DFT results

Compound	Symmetry	Case	Theory	Result
Cs2NaCl3	P-3m1	neutral Na vacancy, 24-atom cell, from the pure elements	MACE-MPA-0 (machine-learned potential)	E_f 3.1 eV
Sn2GeSi	P3m1, #156	substitutional aluminum on the germanium site (Al_Ge) (site 2 of 2), 1 in 8	PET-OMAD-S (machine-learned potential)	ΔE_sub 0.4 eV
Ru	Fm-3m	(111) surface, 13.0 Å film	PBEsol	density of states within about 0.2 eV of the Fermi energy 1.260 states/eV per atom
(11-20)-oriented TiAlN2 surface	P3m1, #156	7.9 Å film	r²SCAN	workfunction 3.0 eV
(0001)-oriented β-Si3N4 surface	-	4.4 Å film	RPBE	ionization potential 5.7 eV
(111)-oriented PdPt3 surface	Pm-3m, #221	6.9 Å film	PBEsol	workfunction 5.8 eV
Ba2HfZrO6	P4/mmm	-	PBE	V/N 15 Å³ per atom
zinc-blende InSb	F-43m	(110) surface, 7.0 Å film	r²SCAN	γ_surf 0.5 J/m^2